Computed values

formula, method, "d_min(O–Rh), adsorbate O to surface Rh [angstrom]", intramolecular O–C bond length of the adsorbed species [angstrom], d_C–C of the adsorbed species [angstrom], max. C-F bond length (adsorbate) [angstrom]
CF₃C(O)O on Rh(111), rev-vdW-DF2, 2.10, 1.26, 1.55, 1.35